DFT results

r²SCAN run on Na2MgTiS4 (P2) finished: net moment = 0.00 μB per atom
r²SCAN run on orthorhombic MnWB₂ (Amm2) finished: net moment = 0.00 μB per atom
r²SCAN run on hexagonal Mo₃Zr₃SiP₂ (P6̄2m) finished: net moment = 0.00 μB per atom
r2SCAN+rVV10 run on ferrielectric CIPS finished: net moment = 0.00 μB per atom
r2SCAN+rVV10 run on trigonal LiKSiF₆ (P3̄1c) finished: net moment = 0.00 μB per atom
r²SCAN run on Pd3GaAl5 (P3m1) finished: net moment = 0.00 μB per atom
r²SCAN run on orthorhombic CaLiB (Pnma) finished: net moment = 0.00 μB per atom
r²SCAN run on RbNa(IO3)2 (P21/c) finished: net moment = 0.00 μB per atom
r²SCAN run on monoclinic BeK₂Si₄O₁₀ (P2₁/c) finished: net moment = 0.00 μB per atom
vdW-DF-cx run on tetragonal NH₄AgCl₄ (P4̄) finished: net moment = 0.00 μB per atom
r2SCAN+D4 run on Bi2ZnTe4 (C2) finished: net moment = 0.00 μB per atom
r²SCAN run on cubic TiMgLi₆N₄ (P4̄3m) finished: net moment = 0.00 μB per atom
HSE run on Rb2ThO3 (C2/m) finished: net moment = 0.00 μB per atom
r2SCAN+rVV10 run on tetragonal LaSbTe (I4/mmm) finished: net moment = 0.00 μB per atom
r2SCAN+rVV10 run on orthorhombic InLiNa₂P₂ (Ibam) finished: net moment = 0.00 μB per atom
HSE06+D3 run on Sb2S2BrCl (Pmc21) finished: net moment = 0.00 μB per atom
r2SCAN+D4 run on monoclinic ordered Zr₀.₅Ti₀.₅S₂ (P2/m) finished: net moment = 0.00 μB per atom
r2SCAN+rVV10 run on monoclinic Bi₂O₂ClF (P2₁/m) finished: net moment = 0.00 μB per atom
r2SCAN+rVV10 run on hexagonal Mo₃K₂As₃ (P6̄m2) finished: net moment = 0.00 μB per atom
r²SCAN run on orthorhombic CuMgP (Pnma) finished: net moment = 0.00 μB per atom
r2SCAN+rVV10 run on Zn2PCl (Pmc21) finished: net moment = 0.00 μB per atom
r2SCAN+rVV10 run on orthorhombic AgZnMoO₅H (Pnma) finished: net moment = 0.00 μB per atom
r²SCAN run on hexagonal Ru₃Y₃GeAs₂ (P6̄2m) (remark: the magnetic order is undecided) finished: net moment = 0.02 μB per atom
r²SCAN run on rhombohedral MgLiH₃ (R3) finished: net moment = 0.00 μB per atom